According to PBEsol, monoclinic Cd8SeS3Te4 (space group Pm) has a mixing energy relative to Cd2SeTe and Cd2STe in the R3m structure of 0.664 meV per atom.